BiAlS2 in C2/c, (20-1) surface, ending in half a plane of Bi over S by DFT (r2SCAN) -> work function 4.58 eV
(001)-oriented AgCoTe4 surface in C2/m, monoclinic, outermost layer Te, subsurface Te and Co by r2SCAN+rVV10 -> work function 4.93 eV
(010)-oriented orthorhombic antiperovskite Ba3GeO surface, outermost layer half a layer of Ba, subsurface BaGe by r2SCAN+rVV10 -> work function 2.27 eV
(111)-oriented Ga4As3N surface in P-43m, cubic, outermost layer Ga, subsurface As3N by DFT (r2SCAN) -> work function 5.45 eV
Rh3PdIn4 in R-3m, (10-11) surface, ending in Pd over In by DFT (r2SCAN) -> work function 4.29 eV
(111)-oriented cubic Laves phase HoPt2 surface, outermost layer half a layer of Ho, subsurface 3 Pt by DFT (r2SCAN) -> work function 3.24 eV
(212)-oriented Ba13Bi11O36 surface in P-1, triclinic, outermost layer 2 O, subsurface 4 O by DFT (r2SCAN) -> work function 4.67 eV
(111)-oriented W3Mo surface in Fm-3m, cubic, outermost layer half a layer of Mo, subsurface W by DFT (r2SCAN) -> work function 4.07 eV
(0001)-oriented ZnCr3(SO4)6 surface in R3, rhombohedral, outermost layer Zn, subsurface 3 O by DFT (r2SCAN) -> work function 8.14 eV
(101)-oriented Sc4Cu3Ag surface in P4/mmm, tetragonal, outermost layer Cu, subsurface Cu by DFT (r2SCAN) -> work function 4.00 eV
(100)-oriented filled skutterudite TbFe4P12 surface, outermost layer TbP4, subsurface 4 P by DFT (r2SCAN) -> work function 4.55 eV
(01-12)-oriented Mn3RhSe6 surface in R3, rhombohedral, outermost layer 2 Se, subsurface MnRh by DFT (r2SCAN) -> work function 5.17 eV
(001)-oriented Hf2TiPd4As4 surface in Pm, monoclinic, outermost layer half a layer of As, subsurface Hf by DFT (r2SCAN) -> work function 5.00 eV
Ta2B in I4/mcm, (101) surface, ending in Ta over B by DFT (r2SCAN) -> work function 3.56 eV
(100)-oriented Ni2GaO4 surface in Fd-3m, cubic, outermost layer half a layer of Ga, subsurface Ni2O4 by DFT (r2SCAN) -> work function 5.66 eV
(130)-oriented Ta3SiN surface in Cmcm, orthorhombic, outermost layer Si, subsurface Ta by DFT (r2SCAN) -> work function 3.99 eV
(001)-oriented UCr5P3 surface in P21/m, monoclinic, outermost layer 2 Cr, subsurface P by DFT (r2SCAN) -> work function 3.38 eV
(111)-oriented L21 Ru2CrGe surface, outermost layer half a layer of Ge, subsurface Ru by DFT (r2SCAN) -> work function 4.52 eV
(111)-oriented GaV4S8 surface in F-43m, cubic, outermost layer Ga, subsurface S by DFT (r2SCAN) -> work function 5.38 eV
(110)-oriented Ba2TiNbO6 surface in Fm-3m, cubic, outermost layer half a layer of O, subsurface Ba2TiNbO2 by DFT (r2SCAN) -> work function 3.06 eV
CoBe5 in F-43m, (110) surface, ending in 2 Be over CoBe3 by DFT (r2SCAN) -> work function 4.30 eV
(20-1)-oriented Sc3Te4 surface in C2/m, monoclinic, outermost layer Te, subsurface Sc by r2SCAN+rVV10 -> work function 4.11 eV
CrB-type SrSi in Cmcm, (010) surface, ending in Sr over Si by DFT (r2SCAN) -> work function 1.64 eV
(101)-oriented CaYRh2Zn surface in Imm2, orthorhombic, outermost layer Zn, subsurface Ca by DFT (r2SCAN) -> work function 3.34 eV